DFT results

Compound & System & Functional & Remark & Result \\
\hline
AsGaIn≡As• near Al2O3 on As-terminated In0.5Ga0.5As(001) & 1.4 Å into the In0.5Ga0.5As from interface 2, the lower As-terminated (001) face of In0.5Ga0.5As against Al2O3, total charge 0, reaction: among the atoms of As-H + HF, a step that breaks As-H, As-H and Al-F and forms As-F and H-H & HISS & one path at one site in one model; an end point may not be fully relaxed; not checked against measurements & energy of the initial state relative to the neutral passivated site alone and HF in the gas -1.63 eV \\
a Ge dangling bond (backed by two O and one Ge) near the interface of GeO2 on Ge(001) (model 2) & 1.1 Å into the amorphous GeO2 from interface 1, total charge 0, reaction: Ge-H + HF → Ge-F + H2 & RPBE & one path at one site in one model; not checked against measurements & energy of the initial state relative to the neutral passivated site alone and HF in the gas 0.26 eV; energy of the transition state relative to the neutral passivated site alone and HF in the gas 1.88 eV; energy of the final state relative to the neutral passivated site alone and HF in the gas 0.68 eV; reaction energy from separated reactants to separated products -0.30 eV \\
SiO2 on Si0.75Ge0.25(110) coherently strained to Si & Si dangling bond (backed by three Si, a centre of the Pb family) near the interface, 0.9 Å into the Si0.75Ge0.25 from interface 1, total charge 0, reaction: Si-H + HF → Si-F + H2 & DFT (r2SCAN) & one path at one site in one model; not checked against measurements & energy of the initial state relative to the neutral passivated site alone and HF in the gas -0.29 eV; energy of the transition state relative to the neutral passivated site alone and HF in the gas 1.33 eV; energy of the final state relative to the neutral passivated site alone and HF in the gas -0.83 eV; reaction energy from separated reactants to separated products -0.97 eV \\
a Si dangling bond (backed by three O) near the interface of SiO2 on Si0.5Ge0.5(001) strained to Si & 3.6 Å into the amorphous SiO2 from interface 2, total charge 0, reaction: Si-H + HF → Si-F + H2 & DFT (r2SCAN) & one path at one site in one model; the reactants have a lower arrangement; not checked against measurements & energy of the initial state relative to the neutral passivated site alone and HF in the gas -0.01 eV \\
near-interface Si dangling bond backed by three Si, HfO2 on Si(001) & 0.6 Å into the Si from interface 1, the upper (001) face of Si against HfO2, total charge 0, reaction: Si-H + HF → Si-F + H2 & hybrid DFT (HSE06) & one path at one site in one model; an end point may not be fully relaxed; not checked against measurements & energy of the initial state relative to the neutral passivated site alone and HF in the gas 0.26 eV; reaction energy from separated reactants to separated products -0.62 eV \\
threefold As with two Ga and one As neighbour, carrying a dangling bond, near the interface of Al2O3 on As-terminated GaAs(001) & 1.6 Å into the GaAs from interface 2, the lower As-terminated (001) face of GaAs against Al2O3, total charge 0, reaction: among the atoms of As-H + HF, a step that breaks As-H, As-H, Ga-As and Al-F and forms As-As, As-H, Ga-H, Al-F, O-Al and Al-F & r²SCAN+rVV10 & one path at one site in one model; an end point may not be fully relaxed; the path dips below its start; not checked against measurements & energy of the initial state relative to the neutral passivated site alone and HF in the gas -1.93 eV \\